DFT results

strontium trisulfide (SrS₃) [Aea2] | r²SCAN | lattice constant a 6.920 Å | lattice constant b 8.127 Å | lattice constant c 7.162 Å | density 3.031 g/cm³ | mean distance to the nearest neighbour 2.310 Å
Ga₆AuLa [P4/mmm], at 10 GPa | r²SCAN | lattice constant a 4.365 Å | lattice constant c 7.510 Å | density 8.751 g/cm³ | mean distance to the nearest neighbour 2.569 Å | shortest distance from La to its first shell of neighbours 3.253 Å | longest distance from La to its first shell of neighbours 3.303 Å
Ta₂SrK₂O₇ [I4/mmm], at 12 GPa | r²SCAN | lattice constant a 3.897 Å | lattice constant c 20.82 Å | density 6.720 g/cm³ | mean distance to the nearest neighbour 2.076 Å | shortest distance from K to its first shell of neighbours 2.478 Å | longest distance from K to its first shell of neighbours 2.906 Å [expt.: Ta2SrK2O7 (Ruddlesden-Popper type, I4/mmm) at ambient pressure: a = 3.977, c = 21.706 Å]
NbTi₂Si₂ [P4/mbm], -1.5% uniaxial strain along [110] | r²SCAN | lattice constant a 6.661 Å | lattice constant c 3.437 Å | density 5.332 g/cm³ | mean distance to the nearest neighbour 2.494 Å | shortest distance from Nb to its first shell of neighbours 2.617 Å | longest distance from Nb to its first shell of neighbours 2.643 Å
Al3P2As [Imm2], +0.8% biaxial strain in the (001) plane | r²SCAN | lattice constant a 3.950 Å | lattice constant b 11.84 Å | lattice constant c 5.493 Å | density 2.815 g/cm³ | mean distance to the nearest neighbour 2.388 Å | shortest distance from Al to its first shell of neighbours 2.376 Å
AgNa₂Cl₃ [Immm] | r²SCAN | lattice constant a 3.965 Å | lattice constant b 5.578 Å | lattice constant c 11.82 Å | density 3.307 g/cm³ | mean distance to the nearest neighbour 2.787 Å
AuAgCs₂Te₂ [P6̄m2], +0.5% uniaxial strain along [0001] | r²SCAN | lattice constant a 4.794 Å | lattice constant c 11.30 Å | density 6.097 g/cm³ | mean distance to the nearest neighbour 3.163 Å | shortest distance from Te to its first shell of neighbours 2.768 Å | longest distance from Te to its first shell of neighbours 2.768 Å
In₆P₅As [C222] | r²SCAN | lattice constant a 5.940 Å | lattice constant b 17.82 Å | lattice constant c 5.940 Å | density 4.853 g/cm³ | mean distance to the nearest neighbour 2.565 Å